a dangling bond on Si bonded to two C and one O, near the interface between SiO2 and the underlying 3C-SiC(001) (0.8 Å into the 3C-SiC from interface 1) was studied in HSE06 hybrid DFT (remark: one site in one model; this method failed its lab check), where its transition level above valence band of 3C-SiC (+1/0) equals 1.74 eV, its transition level below conduction band of 3C-SiC (+1/0) equals 0.48 eV, its ε(+1/0) − E_VBM, a-SiO2 equals 3.87 eV and its conduction band minimum of amorphous SiO2 minus the (+1/0) charge transition level equals 3.60 eV.